Computed values

According to DFT-r2SCAN, FrCuInF6 [Imma, No. 74] has a Vzz at the In nucleus of 7.73 ×10²¹ V/m², a (Vxx − Vyy)/Vzz at the In site of 0.53, a magnitude of e²qQ/h at the In site of 144 MHz and a highest ν_NQR(In) of 23.5 MHz.

According to DFT-r2SCAN, Ba4InO [I4_1/a, No. 88] has a ρ × λ (worst axis) of 121 ×10⁻¹⁶ Ω m² and a transport spin polarisation of 42 %.

According to DFT-r2SCAN, MoGaAl [P-1, No. 2] has a real part of the relative permittivity at 633 nm of 11 and an ε″(633 nm) of 23.

According to DFT-r2SCAN, ordered Cs0.5Rb0.5AuHg [P-3m1, No. 164] has a Vzz at the Cs nucleus of -4.46 ×10²¹ V/m², a (Vxx − Vyy)/Vzz at the Cs site of 0.00, a magnitude of e²qQ/h at the Cs site of 0.370 MHz, a highest ν_NQR(Cs) of 0.079 MHz, a Vzz at the Rb nucleus of -0.94 ×10²¹ V/m² and a (Vxx − Vyy)/Vzz at the Rb site of 0.00.